GGA-PBEsol run on adsorbate-free Si(100) with tilted dimers in a p(2×2) arrangement, band of the antisymmetric C-H stretch of CH2 bonded to C and N (the lower in wavenumber of 2 such; one mode per cell) at the reacting site after the step Hf(NEtMe)4 → Hf(NEtMe)3* + NEtMe*, A_cell = 1.2 nm² (remark: not checked against measurements; the product may have lower forms) finished: IIR per cell (E ⊥ surface) = 18 km/mol